First-principles data

* RuIrO4 in Cmmm, v_O^× (next to 2 Ir and 1 Ru), 24-atom cell, chemical potentials of the pure elements: optB88-vdW (remark: doubtful: it includes the strain energy of another functional's geometry) E_f 3.8 eV
* In2PSb in P3m1, neutral Sb vacancy (site 1 of 3), 36-atom cell: r²SCAN computed HOMO-LUMO gap 0.000 eV
* WVS2Se2 in P1, neutral Se vacancy (site 2 of 4), 24-atom cell: r2SCAN-L electronic DOS in a window of about ±0.4 eV centered on the Fermi energy 0.463 states/eV per atom
* Ca3LaY3Te8 in R-3m, Sc_Y, 1-in-6 replacement: PBEsol electronic DOS in a window of about ±0.4 eV centered on the Fermi energy 0.335 states/eV per atom
* MgZn2Se2Te in Imm2, (100) slab, 4.1 Å thick film: HISS (remark: doubtful: it includes the strain energy of another functional's geometry) surface energy γ 0.3 J m-2
* BaMg2AgIn in I4mm: r²SCAN formation energy per atom -0.3 eV atom⁻¹
* ordered PbS0.4Se0.4Te0.2 in Cm, Sn_Pb (next to 3 S and 3 Se), 1-in-15 replacement: HSE06 (remark: doubtful: the cells may differ in a second way, such as a distortion that only some of them made, so their differences needn't come from the stated change) computed widest DOS gap near the Fermi level EF 0.849 eV, computed HOMO-LUMO gap 0.849 eV
* ordered Ta0.5Nb0.5N in P-3m1, S_N, with 5.56% sulfur: r²SCAN electronic DOS in a window of about ±0.4 eV centered on the Fermi energy 0.293 states/eV per atom
* Fe3Co2Pt4 in C2/m: EAM (force field) B0 208 GPa
* SrSn2Te3 in C2/m, (010) slab, 20.5 Å thick film: PBEsol CBM depth below vacuum 4.7 eV
* VHg2Ga in P4/mmm: HSE06 electronic DOS in a window of about ±0.4 eV centered on the Fermi energy 0.276 states/eV per atom, Hill shear modulus 42.54 GPa, Hill-averaged Young's modulus 113.2 GPa, elastic stiffness constant C11 177.4 GPa, elastic stiffness constant C12 85.95 GPa, elastic stiffness constant C13 78.92 GPa
* SnFBr in P2_1/m, two-dimensional crystal, 1-layer slab: r2SCAN+rVV10 CBM depth below vacuum 2.8 eV
* CaCuAs in P6_3/mmc, Te_As, 1-in-8 replacement: PBEsol energy of substitution 0.7 eV
* AsP in R-3m, Te_P, 1-in-26 replacement: rMS-RPBEl electronic DOS in a window of about ±0.4 eV centered on the Fermi energy 0.204 states/eV per atom
* Ga4AlBN4Bi2 in Cm: r2SCAN+SOC cell volume per atom 17 Å³/atom
* Mo3S5Te, two-dimensional crystal: r²SCAN (remark: doubtful) CBM depth below vacuum 3.9 eV